Computed values

## the gas-phase reaction GaH3(NCMe) → GaH3 + MeCN, NCMe: acetonitrile
CCSD(T)//PBE0-D3(BJ) results
reaction enthalpy for bond cleavage at 298 K: 56.9 kJ/mol

## the gas-phase reaction SePhCl → SeCl + Ph
r2SCAN-D4//PBE0-D3(BJ) results
remark: not checked against measurements
reaction enthalpy for bond cleavage at 298 K: 284.3 kJ/mol

## gas-phase reaction SnMeCl3 → SnCl3 + Me
ωB97M(2)//PBE0-D3(BJ) results
reaction enthalpy for bond cleavage at 298 K: 293.7 kJ/mol

## gas-phase reaction Ru(nacnac)3 → Ru(nacnac)2 + nacnac, nacnac: N,N'-dimethyl-2,4-pentanediiminato
ωB97M(2)//PBE0-D3(BJ) results
remark: not checked against measurements; a ground state's spin is unsure
reaction enthalpy for bond cleavage at 298 K: 335.0 kJ/mol

## the gas-phase reaction TiCl3I → TiCl2I + Cl
CCSD(T)//PBE0-D3(BJ) results
reaction enthalpy for bond cleavage at 298 K: 378.0 kJ/mol

## the gas-phase reaction Pt(CO)2 → Pt(CO) + CO
ωB97M-V//PBE0-D3(BJ) results
remark: not checked against measurements
reaction enthalpy for bond cleavage at 298 K: 190.7 kJ/mol
ΔG (298 K, 1 bar): 150 kJ/mol
ΔG (500 K, 1 bar): 122 kJ/mol
ΔG (700 K, 1 bar): 94 kJ/mol

## gas-phase reaction Zn(acac)2(NH3) → Zn(acac)2 + NH3, acac: acetylacetonato
ωB97M(2)//PBE0-D3(BJ) results
remark: not checked against measurements
reaction enthalpy for bond cleavage at 298 K: 32.5 kJ/mol

## the gas-phase reaction MnCp(CO)2(NMe3) → MnCp(CO)2 + NMe3
CCSD(T)//PBE0-D3(BJ) results
remark: a ground state's spin is unsure
reaction enthalpy for bond cleavage at 298 K: 154.1 kJ/mol

## gas-phase reaction ReCp(CO)2(PEt3) → ReCp(CO)2 + PEt3
CCSD(T)//PBE0-D3(BJ) results
remark: not checked against measurements
reaction enthalpy for bond cleavage at 298 K: 305.3 kJ/mol

## gas-phase reaction WF6(NH2Me) → WF6 + MeNH2
ωB97M-V//PBE0-D3(BJ) results
remark: this method missed its lab check
reaction enthalpy for bond cleavage at 298 K: 64.0 kJ/mol
ΔG (298 K, 1 bar): 17 kJ/mol
ΔG (500 K, 1 bar): -16 kJ/mol
ΔG (700 K, 1 bar): -48 kJ/mol

## gas-phase reaction AlH2Cl → AlHCl + H
ωB97M(2)//PBE0-D3(BJ) results
remark: not checked against measurements
reaction enthalpy for bond cleavage at 298 K: 352.7 kJ/mol

## the gas-phase reaction SnMe3(OiPr) → SnMe3 + OiPr
r2SCAN-D4//PBE0-D3(BJ) results
remark: not checked against measurements
reaction enthalpy for bond cleavage at 298 K: 325.5 kJ/mol

## gas-phase reaction CoCp(C4H6) → Co(C4H6) + Cp, C4H6: butadiene
ωB97M-V//PBE0-D3(BJ) results
remark: not checked against measurements; unsure, as CCSD(T) disagrees; a ground state's spin is unsure
reaction enthalpy for bond cleavage at 298 K: 382.4 kJ/mol
ΔG (298 K, 1 bar): 317 kJ/mol
ΔG (500 K, 1 bar): 272 kJ/mol
ΔG (700 K, 1 bar): 227 kJ/mol

## the gas-phase reaction InMe3(OH2) → InMe3 + H2O
PBE0-D3(BJ) results
remark: this method missed its lab check
reaction enthalpy for bond cleavage at 298 K: 34.6 kJ/mol
ΔS_rxn at 298 K and 1 bar: 119 J/(mol K)

## gas-phase reaction Hf(NMe2)4(OH2) → Hf(NMe2)4 + H2O
ωB97M-V//PBE0-D3(BJ) results
remark: not checked against measurements; a species has a lower, rearranged form
reaction enthalpy for bond cleavage at 298 K: 31.7 kJ/mol
ΔG (298 K, 1 bar): -13 kJ/mol
ΔG (500 K, 1 bar): -42 kJ/mol
ΔG (700 K, 1 bar): -70 kJ/mol

## the gas-phase reaction SnCl3(iPr-amd) → SnCl3 + iPr-amd, iPr-amd: N,N'-diisopropylacetamidinato
ωB97M-V//PBE0-D3(BJ) results
remark: not checked against measurements
reaction enthalpy for bond cleavage at 298 K: 328.8 kJ/mol
ΔG (298 K, 1 bar): 266 kJ/mol
ΔG (500 K, 1 bar): 222 kJ/mol
ΔG (700 K, 1 bar): 178 kJ/mol

## gas-phase reaction Rh(acac)(C2H4)2 → Rh(C2H4)2 + acac, acac: acetylacetonato
r2SCAN-D4//PBE0-D3(BJ) results
remark: not checked against measurements
reaction enthalpy for bond cleavage at 298 K: 374.9 kJ/mol

## gas-phase reaction BCl3(PMe3) → BCl3 + PMe3
ωB97M(2)//PBE0-D3(BJ) results
remark: this method missed its lab check
reaction enthalpy for bond cleavage at 298 K: 121.2 kJ/mol

## gas-phase reaction GaH3(thf) → GaH3 + THF, thf: tetrahydrofuran
PBE0-D3(BJ) results
remark: this method missed its lab check
reaction enthalpy for bond cleavage at 298 K: 66.1 kJ/mol
ΔS_rxn at 298 K and 1 bar: 130 J/(mol K)

## the gas-phase reaction ZrMeCl3 → ZrMeCl2 + Cl
PBE0-D3(BJ) results
remark: not checked against measurements
reaction enthalpy for bond cleavage at 298 K: 494.4 kJ/mol
ΔS_rxn at 298 K and 1 bar: 150 J/(mol K)

## gas-phase reaction Cu(hfac)(C2H4) → Cu(hfac) + C2H4, hfac: hexafluoroacetylacetonato
ωB97M-V//PBE0-D3(BJ) results
remark: this method missed its lab check
reaction enthalpy for bond cleavage at 298 K: 152.7 kJ/mol
ΔG (298 K, 1 bar): 104 kJ/mol
ΔG (500 K, 1 bar): 70 kJ/mol
ΔG (700 K, 1 bar): 37 kJ/mol

## gas-phase reaction InEtCl2 → InCl2 + Et
ωB97M(2)//PBE0-D3(BJ) results
remark: not checked against measurements
reaction enthalpy for bond cleavage at 298 K: 249.6 kJ/mol

## the gas-phase reaction Mo(CO)5(NCMe) → Mo(CO)4(NCMe) + CO, NCMe: acetonitrile
ωB97M(2)//PBE0-D3(BJ) results
remark: this method missed its lab check
reaction enthalpy for bond cleavage at 298 K: 155.0 kJ/mol

## gas-phase reaction AgH → Ag + H
r2SCAN-D4//PBE0-D3(BJ) results
remark: not checked against measurements
reaction enthalpy for bond cleavage at 298 K: 231.3 kJ/mol